rev-vdW-DF2 predicts that the band of the rock of SiH2 bonded to Cl and Si (mixed with the motion of the slab's own bonds; one mode per cell) at the reacting site after the step SiH2Cl2(g) → SiH2Cl* + Cl* (at the two atoms of one dimer (bare Si and bare Si)) on Si(001)-2×1 with all other surface sites capped by H (cell area 2.4 nm²) (remark: not checked against measurements; the product may have lower forms) has an infrared intensity (per cell, field normal to the surface) of 0.7 km/mol.
PBEsol predicts that the band of the O-H stretch of weakly hydrogen-bonded OH bonded to Si (2 modes per cell) at the reacting site before the step O-H* + O-HfCl3* → (O)2HfCl2* + HCl (earlier: HfCl4 binds at O-H and loses Cl as HCl) on a-SiO2 (4.1 OH/nm²) (cell area 1.5 nm²) (remark: not checked against measurements; one small patch, and a learned potential made the glass) has an infrared intensity (per cell, field normal to the surface) of 300 km/mol.
r²SCAN+rVV10 gives the band of the bend of OH bonded to two Hf (the lower in wavenumber of 2 such; 2 modes per cell) at the reacting site before the step O-H* + SiMe3(NMe2) → O-SiMe3* + HNMe2 on hydroxylated m-HfO2(-111) with 2.3 terminal and 2.3 bridging OH groups per nm² (cell area 1.3 nm²) (remark: not checked against measurements) an infrared intensity (per cell, field normal to the surface) of 59 km/mol.
PBEsol predicts that the band of the antisymmetric N-C stretch of CH3 bonded to N (mixed with the skeletal bend at Hf bonded to Ge and three N; rock of CH3 bonded to N; 3 modes per cell) at the reacting site after the step Ge-H* + Hf(NMe2)4 → Ge-Hf(NMe2)3* + HNMe2 on H-passivated Ge(100)-2×1 surface made up of H–Ge–Ge–H dimers (cell area 1.3 nm²) (remark: not checked against measurements; the product may have lower forms; rough, from few k-points) has an infrared intensity (per cell, summed over both in-plane directions) of 98 km/mol.